Simulation summary

Calculations on Ba₄CuAu₃ (Pmm2, orthorhombic) with DFT (r2SCAN) yield a V_zz(Cu) of 3.45 ×10²¹ V/m², an electric field gradient asymmetry η at the copper nucleus of 0.87, a magnitude of the Cu quadrupole coupling constant of 18.4 MHz and a Cu NQR frequency ν_NQR (highest line) of 10.3 MHz.
With DFT (r2SCAN), we obtain for KTl₂SbF₆ (P2₁/c, monoclinic) a V_zz(K) of -1.42 ×10²¹ V/m², an electric field gradient asymmetry η at the potassium nucleus of 0.15, a magnitude of the K quadrupole coupling constant of 2.06 MHz, a K NQR frequency ν_NQR (highest line) of 1.04 MHz, a V_zz(Tl) of -3.63 ×10²¹ V/m² and an electric field gradient asymmetry η at the thallium nucleus of 0.79.
Calculations on Ag2NiNpO6 (R-3) with r²SCAN+U yield a number of 5f electrons per neptunium atom in filled states of 3.5, a barycentre of the filled part of the Np 5f band referenced to the Fermi energy of -2.41 eV, a number of 2p electrons per oxygen atom in filled states of 4.7 and a barycentre of the filled part of the O 2p band referenced to the Fermi energy of -3.03 eV.
With DFT (r2SCAN), we obtain for RbCuZnS2 (Cmme) a formation energy from the elements of -0.92 eV/atom.
Calculations on Hf₄ZnInC₂ (P6̄m2, hexagonal) with DFT (r2SCAN) yield a CIELAB lightness of 70, a color coordinate a* of 4, a b* coordinate in CIELAB colour space of -1 and a CIELAB chroma C* of 5.
Calculations on KCuF4 (P21/c) with r²SCAN shifted to the HSE06 gap yield an absorption threshold for vertical transitions at α = 1 μm⁻¹ of 3.62 eV, a computed optical absorption onset relative to E_g of 0.05 eV, an absorption threshold for vertical transitions at α = 10 μm⁻¹ of 3.62 eV, a direct absorption coefficient at 589 nm of 0.00 per μm and an ideal solar conversion efficiency of a 0.5 micron thick PV cell without phonon-assisted absorption of 0.8 %.
Calculations on Zr₃SnO₈ (P4̄3m, cubic) with r²SCAN shifted to the HSE06 gap yield a zero-frequency electronic refractive index of 2.13, an optical dielectric constant of 4.54, a real part of the complex refractive index at 589 nm of 2.17, an Abbe number (ν_d) of 39, an absorption threshold for vertical transitions at α = 1 μm⁻¹ of 5.84 eV and a computed optical absorption onset relative to E_g of 0.06 eV.
Calculations on PaNp₂S₆ (Immm, orthorhombic) with DFT (r2SCAN) yield a magnetisation μ_0M of 0.39 T and a Fermi-level spin polarization of 100 %.
With r²SCAN+rVV10, we obtain for UOICl (R3m, rhombohedral) a size of the spin moment per uranium atom with spin-orbit interaction included of 1.49 Bohr magnetons and a net spin magnetic moment including spin–orbit interaction of 1.88 μB per formula unit.
Calculations on LaYScZn (P4mm, tetragonal) with DFT (r2SCAN) (remark: metallic, and in good metals electrons carry most of the heat) yield a Pugh ratio (K/G) of 1.34, a longitudinal acoustic velocity of 4.16 km s⁻¹, a sound velocity v_T (shear mode) of 2.55 km s⁻¹, a Debye velocity of 2.81 km s⁻¹, a T_D of 280 K and a κ_L,min of 0.58 W/(m·K).
Calculations on Ca3C3S (P1) with DFT (r2SCAN) yield a mean Bader effective charge Q_B of Ca of 1.47 e, a mean Bader effective charge Q_B of C of -0.96 e and a mean Bader effective charge Q_B of S of -1.52 e.
Calculations on C₁₈H₁₃AuFP (P1̄, triclinic) with r²SCAN+rVV10 yield an electron DOS mass m_de of 3.2 m_0, an effective density of states at the conduction band edge at 300 K of 1.4e+20 per cm³, an energy separation to the next conduction band of 0.08 eV, a hole eff. mass of 15 m_0, a density of states effective mass of holes of 8.0 m_0 and a hole effective density of states (Nv) at 300 K of 5.7e+20 per cm³.
Calculations on Zr6RhAl2 (P-62m) with DFT (r2SCAN) yield a bulk modulus B of 111 GPa.
Calculations on LiCoC₄O₄ (P4̄3m, cubic) with DFT (r2SCAN) yield a V_zz(Li) of 0.00 ×10²¹ V/m², a V_zz(Co) of 0.00 ×10²¹ V/m², a V_zz(C) of -6.41 ×10²¹ V/m², an electric field gradient asymmetry η at the carbon nucleus of 0.00, a V_zz(O) of 1.75 ×10²¹ V/m² and an electric field gradient asymmetry η at the oxygen nucleus of 0.00.
With DFT (r2SCAN), we obtain for Ca₂GdTaO₆ (Pc, monoclinic) a convex hull distance ΔE_hull of 4 meV per atom, an atomisation energy per atom of 6.75 eV/atom, a crystallographic density D_x of 6.49 g/cc and a spin-orbit-corrected formation energy per atom of -3.432 eV/atom.
Calculations on Ni₅ZnP (P4/mmm, tetragonal) with DFT (r2SCAN) yield a modulus of rigidity of 84.3 GPa, a modulus of elasticity of 222 GPa, a Poisson's ratio ν of 0.31, a crystallographic density D_x of 8.23 g/cc, a modulus of hydrostatic compression of 200 GPa and an A_U of 0.42.
With DFT (r2SCAN), we obtain for Ba₃ScZr₂O₉ (P3̄m1, trigonal) a worst-axis resistivity scaling figure of merit ρ_0 × λ of 53.9 ×10⁻¹⁶ Ω m² and a spin polarisation of the current of -100 %.
Calculations on Ca₂InSn (P2₁/m, monoclinic) with DFT (r2SCAN) yield a CIELAB lightness of 74, a color coordinate a* of 2, a b* coordinate in CIELAB colour space of -1 and a CIELAB chroma C* of 2.
With DFT (r2SCAN), we obtain for Ba2OF2 (P42/mcm) a bandgap pressure coefficient α_P of -34.0 meV/GPa, a computed band-gap deformation potential dE_g/d ln V of 1.09 eV, a computed a_V (lowest direct gap) of 1.31 eV and a modulus of hydrostatic compression of 32.1 GPa.
With DFT (r2SCAN), we obtain for Ba₆Rh₂Pt (P3̄1m, trigonal) an average volume per atom of 41.2 A^3/atom.
Calculations on CoFe₃Sb₂(PO₄)₆ (R3, rhombohedral) with hybrid DFT (HSE06) yield a computed minimum direct band gap of 2.74 eV and a computed fundamental gap including spin–orbit effects of 2.68 eV.
Calculations on La₁₀Sn₃Te₃ (P6̄2m, hexagonal) with DFT (r2SCAN) yield a volume scaling exponent of the magnetic moment of 1.13 and a modulus of hydrostatic compression of 52.9 GPa.
With DFT (r2SCAN), we obtain for Y3MgCuAu2In2 (Amm2) a CIELAB lightness of 79, a color coordinate a* of 3, a b* coordinate in CIELAB colour space of 4 and a CIELAB chroma C* of 5.
Calculations on Ti₃Co₄Sn (P4/mmm, tetragonal) with DFT (r2SCAN) yield an electronic DOS at the Fermi energy of 0.39 per eV per atom.